ε-InSe [P-6m2], +0.8% uniaxial strain along [0001]; rVV10; volume: 30.8 Å³ per atom
Cs2NbOCl5 [I4mm]; HSE06; volume: 31.8 Å³ per atom
CsBiN [#12], +2% biaxial strain in the (010) plane; HSE06 (remark: doubtful: it relaxed to a cell whose proportions differ from the given one's by over 8%); volume: 43.1 Å³ per atom
Pb4Ge3Sn [R3m]; LDA; volume: 32.4 Å³ per atom
YPd2P2 [#123]; HSE03+SOC; volume: 16.5 Å³ per atom
HfSi4C5 [#8]; HSE06; volume: 11.5 Å³ per atom
Ba4SiGeO8 [#31], at 16 GPa; PET-OMat-S (machine-learned potential); volume: 14.5 Å³ per atom
MgAs2 [#98]; r²SCAN; volume: 24.1 Å³ per atom
Ga2Al2N3As [#35]; Hartree-Fock; volume: 13.5 Å³ per atom
La3H2FCl6 [#8]; HSE06+D3(BJ); volume: 22.2 Å³ per atom
SnPbGe3Si3 [#6]; r²SCAN; volume: 25.1 Å³ per atom
LaPdSi [P-6m2], +1.2% uniaxial strain along [1-100]; r2SCAN-L; volume: 22.6 Å³ per atom
Cu4TiTe4 [#121]; LDA; volume: 22.7 Å³ per atom
InAl3P4 [R3m]; PET-MAD-S 1.6+D3(BJ) (machine-learned potential); volume: 21.5 Å³ per atom
Ga2Al2PAs3 [#160]; GFN1-xTB (tight binding); volume: 22.4 Å³ per atom
Mn2CoIn [#216], -1% biaxial strain in the (111) plane; CHGNet 0.3.0 (machine-learned potential) (remark: not the ground state); volume: 14.2 Å³ per atom